We ran PET-MAD-S 1.6 (machine-learned potential) on ScAgTeSe in P2/m and found that its shear modulus (Hill average) is 20.22 GPa, its Young's modulus (Hill average) is 54.06 GPa, its Poisson's ratio (Hill average) is 0.337, its longitudinal speed of sound in a polycrystal is 3.670 km/s, its transverse speed of sound in a polycrystal is 1.821 km/s and its elastic Debye temperature is 209.6 K.